Calculated properties

Compound & Symmetry & Case & Functional & Remark & Result & observed \\
\hline
CH3NH3SnI3 & R3m & - & HSE06 with spin-orbit coupling & - & HSE06 Rashba coefficient αR at the CBM 0.43 eV Å; Rashba parameter at the valence band maximum (HSE06) 0.46 eV Å; overall single-axis fraction of the CBM spin texture (HSE06) 50 %; direct–fundamental bandgap difference ΔEg in HSE06 with SOC 0.00 eV; overall single-axis fraction of the VBM spin texture (HSE06) 50 %; valence-band-edge valley splitting calculated with HSE06 0.000 meV & - \\
Cr4Se3S3 & R3 & - & r2SCAN meta-GGA & - & crystallographic density Dx 4.78 g cm⁻³; energy relative to the most stable decomposition products 13 meV per atom; cohesive energy 3.97 eV/atom & - \\
BaBeSi & #187 & - & r2SCAN meta-GGA & - & crystallographic density Dx 3.99 g cm⁻³; energy relative to the most stable decomposition products 118 meV per atom; cohesive energy 3.74 eV/atom; D(EF) 0.20 per eV per atom & - \\
chalcopyrite BeCN2 & - & - & a calculation of effective masses (r2SCAN on HSE06's structure, without spin-orbit coupling) & - & lowest hole effective mass in any crystal direction 0.71 m0; effective hole mass mh* along the direction of largest mass 0.72 m0; separation ΔE between the top valence band and the next lower band at the hole band edge 0.28 eV; smallest splitting between the lowest and next conduction bands near the conduction band minimum 3.71 eV; closest approach in energy of the top valence band to the next lower band around the VBM 0.21 eV & - \\
Br6GeK2 & #225 & - & HSE06 hybrid DFT & - & calculated band-gap energy 1.63 eV & - \\
HfSbSc & #129 & - & r2SCAN meta-GGA & - & energy relative to the most stable decomposition products 18 meV per atom; D(EF) 0.82 per eV per atom & - \\
O11S3Sr2 & #1 & - & r2SCAN+rVV10 & without LO-TO splitting & highest optical phonon frequency at Γ 1290 cm^-1 & - \\
CCdN2 & #166 & - & r2SCAN meta-GGA & - & crystallographic density Dx 4.79 g cm⁻³; energy relative to the most stable decomposition products -13 meV per atom; cohesive energy 4.59 eV/atom & - \\
BaSe4SiSr & #4 & - & r2SCAN+rVV10 & - & calculated lowest direct bandgap 2.86 eV & - \\
MgPt & #123 & wavelength: 633, thickness: 10 & r2SCAN meta-GGA & - & smallest principal value of ħω_p 6.80 eV; spectral reflectance at 633 nm 64 %; plasmonic figure of merit −ε′/ε″ at 633 nm 0.55; lightness L* 83; a* 1; CIELAB yellow-blue coordinate b* 1 & - \\
GeLi2Zn & #194 & - & DFT (PBEsol) & - & ωln 17.1 meV; product λ⟨ω²⟩ of EPC constant and mean square phonon frequency 124 meV² & - \\
InLuRh2 & #225 & - & PBEsol, at 300 K with vibrations & - & mean atomic volume at room temperature from the PBEsol functional with lattice vibrations 17.15 Å³ per atom & - \\
As2CuLi2Sm & #156 & - & r2SCAN meta-GGA & 4f levels left out & calculated lowest direct bandgap 1.10 eV & - \\
CRe2SiY & #63 & - & r2SCAN, from the optical spectrum & - & free-carrier plasma frequency ωp 3.30 eV & - \\
half-Heusler PtSnZr & - & - & derived from perturbation theory for the dielectric response (r2SCAN) & - & maximum principal refractive index n_max 3.93; max. principal BEC of Zr 2.57 e & - \\
LiNbPtZn & #216 & - & r2SCAN meta-GGA & - & calculated band-gap energy 0.58 eV & - \\
LiTa2S4 & P-3m1 & - & r2SCAN+rVV10 & - & average volume per atom 17.2 Å³ per atom & - \\
CNa2O3 & #9 & - & HSE06 hybrid DFT & - & calculated lowest direct bandgap 6.19 eV & - \\
In2AsSeI & Pmn21 & - & r2SCAN+rVV10 & - & separation ΔE between the top valence band and the next lower band at the hole band edge 0.32 eV; smallest splitting between the lowest and next conduction bands near the conduction band minimum 1.07 eV; closest approach in energy of the top valence band to the next lower band around the VBM 0.22 eV & - \\
LiPtH3 & Pm-3m & - & r2SCAN meta-GGA & - & formation energy -0.37 eV/atom & - \\
KN3 & C2/m & - & r2SCAN+rVV10 & - & formation energy -0.22 eV/atom & KN3 (I4/mcm): formation enthalpy = -0.00358 eV/atom \\
Bi2CaMg2 & #164 & - & QSGW & - & lowest direct quasiparticle bandgap at the QSGW level 1.62 eV & - \\
ordered IrGe0.5Si0.5 & #31 & - & DFT (PBEsol) & - & net spin moment 0.00 Bohr magnetons per atom & - \\
AsSbTh & #62 & - & r2SCAN meta-GGA & - & crystallographic density Dx 8.77 g cm⁻³; energy relative to the most stable decomposition products 103 meV per atom; cohesive energy 4.82 eV/atom; D(EF) 0.10 per eV per atom & - \\